First-principles data

AlHF2(a) → AlF2(a) + H(a) on the Mo(110) facet | harmonic transition-state theory on rev-vdW-DF2 (remark: this method missed its lab check on barriers; a bond is so stretched that an adsorbate may be little more than its pieces) | decadic logarithm of the forward rate coefficient in s⁻¹ at 200 °C: 13.0 | decadic logarithm of the forward rate coefficient in s⁻¹ at 300 °C: 13.1 | decadic logarithm of the forward rate coefficient in s⁻¹ at 400 °C: 13.1
otherwise bare Si(001)-(2×1), reaction F* + H* → HF(g) (recombinative desorption) at neighbouring atoms of two dimers in one row (Ge-F and Ge-H), surface supercell of 2.36 nm² | transition-state theory on HSE06-D3(BJ)//r2SCAN+rVV10 (remark: r2SCAN+rVV10 missed its lab check on barriers; a state with two lone dangling bonds may have a lower, spin-polarized form) | log10 of the rate coefficient for crossing the barrier, in s⁻¹, at 400 °C: 1.4 | log10 of the rate coefficient for crossing the barrier, in s⁻¹, at 600 °C: 4.1 | log10 of the rate coefficient for crossing the barrier, in s⁻¹, at 800 °C: 5.8 | log10 of the rate coefficient for crossing the barrier, in s⁻¹, at 1000 °C: 7.0
gas-phase dissociative ionization e⁻ + AlMe2(AsH3) → AlMe(AsH3)⁺ + CH3 + 2 e⁻ | B2GP-PLYP-D3(BJ)//ωB97X-D3(BJ) (remark: not checked against measurements) | thermochemical threshold Eth(0 K): 8.69 eV
α-Al2O3 (R-3c), Au on Al's site, charge +2, no free-carrier scattering, 1e20 defects/cm³, averaged over directions | PBEsol (partly with r2SCAN force constants) + T-matrix and Boltzmann transport (remark: the same calculation in r2SCAN missed its lab check on dopants that give free carriers; may not be converged in the phonon mesh) | phonon thermal conductivity at 300 K with the defect's mass mismatch but unchanged force constants: 25.7 W/m·K
SrF2 (bulk) (Fm-3m), etch reaction SrF2(s) + 2 H(Me2amd)(g) → Sr(Me2amd)2(g) + 2 HF(g) (Me2amd = N,N'-dimethylacetamidinate) | HSE06-D3(BJ)//r2SCAN+rVV10 (remark: only r2SCAN+rVV10 has a lab check's verdict) | ΔE_overall per atom removed: 5.31 eV
gas-phase EI fragmentation pathway CrO2Cl(NH2) + e⁻ → CrOCl(NH2) + O⁺ + 2e⁻ | B2GP-PLYP-D3(BJ)//ωB97X-D3(BJ) (remark: not checked against measurements; the double hybrid and the other functionals disagree; spin-contaminated) | thermochemical threshold Eth(0 K): 19.80 eV
dissociation of cyclo[CH2CH2CH2CHCH]* into cyclo[CH2CH2CHCHCH]* and H* on Si-terminated C54-TiSi2(111) | harmonic transition-state theory on optB88-vdW//rev-vdW-DF2 (remark: the same calculation in rev-vdW-DF2 missed its lab check on barriers) | decadic logarithm of the forward rate coefficient in s⁻¹ at 200 °C: 3.7 | decadic logarithm of the forward rate coefficient in s⁻¹ at 300 °C: 5.4 | decadic logarithm of the forward rate coefficient in s⁻¹ at 400 °C: 6.7 | log10 of the reverse rate constant in s⁻¹ at 300 °C, per site at unit coverages: 6.9 | log10 of the reaction probability per gas-surface collision at 300 °C: -6.3
the gas-phase reaction [Ga(NEtMe)3]2 → 2 Ga(NEtMe)3 | a collision-limit estimate on ωB97M-V//PBE0-D3(BJ) (remark: not checked against measurements) | log₁₀ of the upper-bound high-pressure-limit rate coefficient in s⁻¹ at 200 °C: 2.9 | log₁₀ of the upper-bound high-pressure-limit rate coefficient in s⁻¹ at 300 °C: 6.2 | log₁₀ of the upper-bound high-pressure-limit rate coefficient in s⁻¹ at 400 °C: 8.5